Computed values

| compound | symmetry | case | theory | result |
|---|---|---|---|---|
| ZrIn2Al | #119 | - | LAK | near-Fermi-level density of states (DOS, window half-width ≈ 0.2 eV) 0.345 states/eV per atom; average vF 6.522 10⁵ m/s |
| GaSnSe3 | P-31m | +1.5% biaxial strain in the (0001) plane | LDA (VWN) | near-Fermi-level density of states (DOS, window half-width ≈ 0.2 eV) 0.116 states/eV per atom |
| TaTiZn4 | #47 | - | SOGGA | near-Fermi-level density of states (DOS, window half-width ≈ 0.2 eV) 0.637 states/eV per atom |
| TaNb2VC4 | #156 | - | BEEF-vdW | near-Fermi-level density of states (DOS, window half-width ≈ 0.2 eV) 0.672 states/eV per atom |
| ZrTi2CuO | #140 | - | DFT-LDA | near-Fermi-level density of states (DOS, window half-width ≈ 0.2 eV) 0.892 states/eV per atom |
| YAl | #63 | - | DFT-LDA | near-Fermi-level density of states (DOS, window half-width ≈ 0.2 eV) 1.175 states/eV per atom; average vF 2.709 10⁵ m/s |
| TiMoAgAl | #47 | - | vdW-DF3-opt1 | near-Fermi-level density of states (DOS, window half-width ≈ 0.2 eV) 0.529 states/eV per atom; average vF 3.186 10⁵ m/s |
| Mo3S4Se2 | #8 | cell parameters taken from Hf3S4Se2 | r2SCAN meta-GGA | near-Fermi-level density of states (DOS, window half-width ≈ 0.2 eV) 0.387 states/eV per atom; spin polarisation in the vicinity of the Fermi level 32.95 %; maximum local spin moment 1.178 μ_B |
| CaIr2O6 | #162 | - | TASK | near-Fermi-level density of states (DOS, window half-width ≈ 0.2 eV) 0.642 states/eV per atom; spin polarisation in the vicinity of the Fermi level 41.59 %; maximum local spin moment 0.645 μ_B |
| Mo3Rh | Pm-3n | on the lattice of Nb3Rh | DFT (PBEsol) | near-Fermi-level density of states (DOS, window half-width ≈ 0.2 eV) 1.494 states/eV per atom |
| MoAl | #63 | - | revTPSS | near-Fermi-level density of states (DOS, window half-width ≈ 0.2 eV) 0.709 states/eV per atom; average vF 3.555 10⁵ m/s |
| Rh3PdGa2 | #10 | - | optPBE-vdW | near-Fermi-level density of states (DOS, window half-width ≈ 0.2 eV) 0.740 states/eV per atom |
| Zr2Nb | #139 | - | LAK | near-Fermi-level density of states (DOS, window half-width ≈ 0.2 eV) 1.748 states/eV per atom; average vF 3.178 10⁵ m/s |
| Zr4IrGa | #97 | - | DFT (PBEsol) | near-Fermi-level density of states (DOS, window half-width ≈ 0.2 eV) 0.915 states/eV per atom; Hill-averaged shear modulus GH 39.57 GPa; aggregate Young's modulus Y (VRH) 108.2 GPa; elastic stiffness c11 195.1 GPa; elastic stiffness c12 117.5 GPa; elastic stiffness c13 106.9 GPa |
| ScNiGe | #186 | cell parameters taken from ScNiSn | WC | near-Fermi-level density of states (DOS, window half-width ≈ 0.2 eV) 0.795 states/eV per atom |
| Hf4PtPd | #123 | +1.2% axial strain in the [001] direction | HSE06 hybrid DFT | near-Fermi-level density of states (DOS, window half-width ≈ 0.2 eV) 0.453 states/eV per atom; E(ε) − E(0) 0.954 meV per atom; σ (uniaxial, tension positive) 1.029 GPa |
| Hf2WNi | #123 | cell parameters taken from Ti2WNi | HSE06 hybrid DFT | near-Fermi-level density of states (DOS, window half-width ≈ 0.2 eV) 0.593 states/eV per atom; average vF 4.929 10⁵ m/s |
| AuCd-type NbPt | - | applied [010]–[001] shear of +3.6% | SG4 | near-Fermi-level density of states (DOS, window half-width ≈ 0.2 eV) 0.845 states/eV per atom; average vF 4.030 10⁵ m/s; E(ε) − E(0) 5.230 meV per atom; shear stress 2.908 GPa |
| TaNbWRu | #99 | - | DFT (PBEsol) | near-Fermi-level density of states (DOS, window half-width ≈ 0.2 eV) 0.483 states/eV per atom; average vF 3.668 10⁵ m/s; Hill-averaged shear modulus GH 102.2 GPa; aggregate Young's modulus Y (VRH) 271.2 GPa; elastic stiffness c11 421.9 GPa; elastic stiffness c12 198.8 GPa |
| Sc2HfPd | P4/mmm | on the lattice of Sc2HfCu | HSE06 hybrid DFT | near-Fermi-level density of states (DOS, window half-width ≈ 0.2 eV) 0.840 states/eV per atom; average vF 3.569 10⁵ m/s |
| Hf2ZrAl3 | Cmmm | - | HISS | near-Fermi-level density of states (DOS, window half-width ≈ 0.2 eV) 0.500 states/eV per atom |
| Ge3C | #166 | +1.6% isotropic strain within the (0001) plane | TM | near-Fermi-level density of states (DOS, window half-width ≈ 0.2 eV) 0.067 states/eV per atom |
| TiV2C2 | #166 | - | SG4 | near-Fermi-level density of states (DOS, window half-width ≈ 0.2 eV) 0.356 states/eV per atom |
| MgNiP | P4/nmm | - | DFT (PBEsol) | near-Fermi-level density of states (DOS, window half-width ≈ 0.2 eV) 0.503 states/eV per atom; Hill-averaged shear modulus GH 60.10 GPa; aggregate Young's modulus Y (VRH) 153.4 GPa; elastic stiffness c11 191.9 GPa; elastic stiffness c12 60.61 GPa; elastic stiffness c13 81.02 GPa |